Computed values

Calculations on tetragonal Pt$_{2}$NiAl (P4/mmm) with optB86b-vdW (remark: doubtful: the cell and its end members may not have kept one structure) yield an alloy formation enthalpy from the P4/mmm parent compounds NiPt and AlPt of -160.5 meV per atom.